Computed values

Compound, Symmetry, Case, Method, Remark, Result
W, "Im-3m, #229", "C adatom on the (110) surface, stepped (5 4 -1) surface without reconstruction, 11.6 Å terraces, step edges parallel to [1-11], C atoms 8.2 Å apart along the step, each bound at the step to 1 edge, 1 terrace and 2 step-bottom W atoms", r2SCAN+rVV10 on rescaled PBEsol geometries, not checked against measurements, E − E(most stable terrace site) 0.23 eV
Cu, "Fm-3m, #225", "Br adatom on the (111) surface, unreconstructed vicinal (332), close-packed B-type steps (triangular microfacet), terrace width 11.7 Å, one Br per 7.6 Å of step length, Br at a step site bound to 2 step-edge Cu", r2SCAN+rVV10 on rescaled PBEsol geometries, not checked against measurements, E − E(most stable terrace site) -0.23 eV
NiAl, Pm-3m, "adsorbed atomic H on the (110) surface, unreconstructed, with the step along [1-11], on the vicinal (5 4 -1) surface with terraces 10.5 Å wide, one H per 9.9 Å of step, with H at the step, bonded to 1 Ni of the step's edge and 1 Ni of the terrace", PBEsol, not checked against measurements, "E − E_terrace,min, lowest of 2 distinct values -0.05 eV; energy relative to the best terrace site, higher of 2 distinct values -0.04 eV"
AlRu, "Pm-3m, #221", "O adatom on the (110) surface, O adsorbed at the step of unreconstructed (5 4 -1) (step line along [1-11], 10.9 Å terraces), one per 10.3 Å of step, bonded to 1 Al and 1 Ru of the step edge and 1 Ru of the terrace", PBEsol, not checked against measurements, E − E(most stable terrace site) -0.07 eV